Calculated properties

r2SCAN predicts that a Ga atom (bonded to 4 O; 2.70 Å from the defect) at an O vacancy holding two H (charge 0; as two H on metals; the missing O was bonded to 2 Ga and 2 Zn; nearest metals Ga at 1.8 Å, Zn at 2.1 Å, Ga at 2.7 Å, Zn at 2.7 Å and Zn at 3.6 Å) in low-density amorphous InGaZnO$_4$ (5.24 g/cm³) (remark: not checked against measurements; a learned potential made the glass; includes a lasting rearrangement of the glass; with the core hole its sign may differ) has an initial-state contribution to the Ga 1s binding energy shift from the average over Ga atoms in the defect-free film of -0.30 eV and a defect-induced initial-state shift in the Ga 1s binding energy of the same atom of -0.43 eV.